First-principles data

formula  space group  theory  conduction-band effective mass [m0]
Be$_{4}$CsP$_{3}$  P4/mmm, No. 123  DFT-PBEsol  0.35